Calculated properties

When TiTaWMo (space group Cmm2) (+1.6% biaxial strain in the (010) plane) is calculated with EAM (force field), the atomic volume is 17.0 Å³/atom.
When ReMn2Cu3Al6 (space group C2/m) is calculated with PET-OMat-S (machine-learned potential), the atomic volume is 13.6 Å³/atom.
We ran DFT-PBE on Ge2Si3C3Sn2 (space group R3m) (+0.8% biaxial strain in the (0001) plane) and found that its atomic volume is 17.4 Å³/atom.
We ran MACE-MPA-0 (machine-learned potential) on Ta3NbRu4 (space group Pmmm) (at 6 GPa) and found that its atomic volume is 15.7 Å³/atom.